RbSrCrO4 (P21/m) by r²SCAN+U -> effective mass of electrons along the crystallographic b axis 3.1 mₑ, electron effective mass along a direction 4° from [100] 4.2 mₑ, effective electron mass at 4° to the ab-plane normal 12 mₑ
RbSmCdCl<sub>6</sub> (P-31c, No. 163) by r²SCAN+rVV10 -> m<sub>e</sub>* in the ab plane 0.81 mₑ, m<sub>e</sub>* along c 7.1 mₑ
YScIn<sub>2</sub>O<sub>6</sub> (R3, No. 146) by r2SCAN meta-GGA -> m<sub>e</sub>* in the ab plane 0.42 mₑ, m<sub>e</sub>* along c 0.39 mₑ
Al<sub>3</sub>AsSe<sub>3</sub> (Cm, No. 8) by r²SCAN+rVV10 -> effective mass of electrons along the crystallographic b axis 0.29 mₑ, conduction-band effective mass at 6° from the c axis 0.36 mₑ, electron mass in a direction 6° away from the perpendicular to the b–c plane 0.57 mₑ
SrNbO<sub>2</sub>N (P4mm, No. 99) by r2SCAN meta-GGA -> m<sub>e</sub>* in the ab plane 0.42 mₑ, m<sub>e</sub>* along c 11 mₑ
FrAgPS<sub>3</sub> (C2/m, No. 12) by r²SCAN+rVV10 -> effective mass of electrons along the crystallographic b axis 0.29 mₑ, conduction-band effective mass at 5° from the c axis 0.45 mₑ, electron mass in a direction 5° away from the perpendicular to the b–c plane 4.8 mₑ
Mg2RuH4 (Cmcm) by r2SCAN meta-GGA -> effective mass of electrons along the crystallographic a axis 0.65 mₑ, effective mass of electrons along the crystallographic b axis 0.96 mₑ, m<sub>e</sub>* along c 1.0 mₑ
Rb<sub>3</sub>Pm(BO<sub>3</sub>)<sub>2</sub> (P-3m1, No. 164) by r2SCAN meta-GGA -> m<sub>e</sub>* in the ab plane 0.66 mₑ, m<sub>e</sub>* along c 0.41 mₑ
CsLiCdP2O7 (Pmc21) by r2SCAN meta-GGA -> effective mass of electrons along the crystallographic a axis 0.55 mₑ, effective mass of electrons along the crystallographic b axis 0.59 mₑ, m<sub>e</sub>* along c 0.59 mₑ
C<sub>2</sub>H<sub>4</sub>N<sub>3</sub>O<sub>4</sub>PZn (Pca2<sub>1</sub>, No. 29) by r²SCAN+rVV10 -> m<sub>e</sub>* along c 2.4 mₑ, effective mass of electrons along the crystallographic a axis 3.1 mₑ, effective mass of electrons along the crystallographic b axis 3.2 mₑ
CdIn4P4Se (R3m) by r²SCAN+rVV10 -> m<sub>e</sub>* in the ab plane 0.086 mₑ, m<sub>e</sub>* along c 0.087 mₑ
Ca<sub>2</sub>FeAl<sub>2</sub>Si<sub>3</sub>O<sub>13</sub> (P2<sub>1</sub>/m, No. 11) by r²SCAN+U -> effective mass of electrons along the crystallographic a axis 46 mₑ
MnCrV<sub>4</sub>O<sub>12</sub> (P1, No. 1) by r²SCAN+U -> electron effective mass along a direction 4° from [100] 5.3 mₑ, effective electron mass at 4° to the ab-plane normal 34 mₑ
C<sub>14</sub>H<sub>14</sub>AgClN<sub>4</sub>O<sub>6</sub> (C2/c, No. 15) by r²SCAN+rVV10 -> effective mass of electrons along the crystallographic b axis 1.3 mₑ, electron mass in a direction 16° away from the perpendicular to the b–c plane 2.3 mₑ, conduction-band effective mass at 16° from the c axis 40 mₑ
GaVO<sub>4</sub> (Pnc2, No. 30) by r2SCAN meta-GGA -> effective mass of electrons along the crystallographic a axis 4.1 mₑ, effective mass of electrons along the crystallographic b axis 4.2 mₑ, m<sub>e</sub>* along c 7.3 mₑ
Cs<sub>4</sub>V<sub>2</sub>Se<sub>7</sub> (C2/m, No. 12) by r²SCAN+rVV10 -> effective electron mass at 23° to the ab-plane normal 0.98 mₑ, effective mass of electrons along the crystallographic b axis 3.1 mₑ, electron mass 6° off the [10−1] direction 4.4 mₑ
FrAuUTe<sub>3</sub> (Cmcm, No. 63) by r²SCAN+rVV10 -> m<sub>e</sub>* along c 1.4 mₑ, effective mass of electrons along the crystallographic a axis 1.9 mₑ
Ag<sub>7</sub>TaS<sub>6</sub> (Cm, No. 8) by r2SCAN meta-GGA -> electron effective mass along a direction 9° from [100] 0.26 mₑ, effective mass of electrons along the crystallographic b axis 0.31 mₑ, effective electron mass at 9° to the ab-plane normal 0.37 mₑ
C11H11NO3S (P-1) by r²SCAN+rVV10 -> electron effective mass along a direction 10° from [100] 3.9 mₑ, electron mass 22° off the [011] direction 15 mₑ, electron mass 2° off the [01−1] direction 22 mₑ
GaBF<sub>4</sub> (Pnma, No. 62) by r2SCAN meta-GGA -> effective mass of electrons along the crystallographic b axis 0.82 mₑ, m<sub>e</sub>* along c 0.96 mₑ, effective mass of electrons along the crystallographic a axis 1.0 mₑ
Sr<sub>2</sub>HgAsP (Cmc2<sub>1</sub>, No. 36) by r²SCAN+rVV10 -> effective mass of electrons along the crystallographic b axis 0.12 mₑ, m<sub>e</sub>* along c 0.17 mₑ, effective mass of electrons along the crystallographic a axis 0.18 mₑ
Rb<sub>2</sub>ReOCl<sub>5</sub> (I4mm, No. 107) by r²SCAN+rVV10 -> m<sub>e</sub>* in the ab plane 4.8 mₑ, m<sub>e</sub>* along c 2.6 mₑ
C<sub>22</sub>H<sub>30</sub>MnN<sub>12</sub>O<sub>8</sub> (P-1, No. 2) by r²SCAN+rVV10 -> electron mass in a direction 19° away from the perpendicular to the b–c plane 14 mₑ, electron effective mass m<sub>e</sub>* (12° off the b-axis) 29 mₑ
Li<sub>4</sub>Y<sub>3</sub>SbS<sub>8</sub> (R-3m, No. 166) by r2SCAN meta-GGA -> m<sub>e</sub>* in the ab plane 0.60 mₑ, m<sub>e</sub>* along c 0.69 mₑ
Hg3SnS2F6 (P-3m1) by r2SCAN meta-GGA -> m<sub>e</sub>* in the ab plane 0.66 mₑ, m<sub>e</sub>* along c 0.77 mₑ
orthorhombic PbHfO<sub>3</sub> (Pbam, No. 55) by r2SCAN meta-GGA -> m<sub>e</sub>* along c 0.25 mₑ, effective mass of electrons along the crystallographic b axis 0.45 mₑ, effective mass of electrons along the crystallographic a axis 0.53 mₑ
MgNiGa4O8 (R3m) by r²SCAN+U -> m<sub>e</sub>* in the ab plane 0.29 mₑ, m<sub>e</sub>* along c 0.28 mₑ
RbAm(CO<sub>3</sub>)<sub>2</sub> (C2/c, No. 15) by r2SCAN meta-GGA -> effective mass of electrons along the crystallographic b axis 12 mₑ, electron effective mass along a direction 2° from [100] 13 mₑ
Cs<sub>3</sub>Sm<sub>2</sub>AcSe<sub>6</sub> (C2/m, No. 12) by r²SCAN+rVV10 -> effective mass of electrons along the crystallographic b axis 0.46 mₑ, electron mass in a direction 8° away from the perpendicular to the b–c plane 0.48 mₑ, conduction-band effective mass at 8° from the c axis 0.61 mₑ
NaBaTbBr<sub>6</sub> (P-31c, No. 163) by r²SCAN+rVV10 -> m<sub>e</sub>* in the ab plane 2.5 mₑ, m<sub>e</sub>* along c 3.7 mₑ
LiInSiF<sub>6</sub> (P312, No. 149) by r2SCAN meta-GGA -> m<sub>e</sub>* in the ab plane 0.70 mₑ, m<sub>e</sub>* along c 1.9 mₑ
CaRh<sub>3</sub>O<sub>6</sub> (P2<sub>1</sub>/m, No. 11) by r2SCAN meta-GGA -> conduction-band effective mass at 5° from the c axis 8.9 mₑ, effective mass of electrons along the crystallographic b axis 15 mₑ